Simulation summary

## AlGeSi3Te [R-3m]
HSE06 hybrid DFT results
smallest HSE06 direct gap between the first and second conduction bands near the band edge (up to 5 eV): 0.04 eV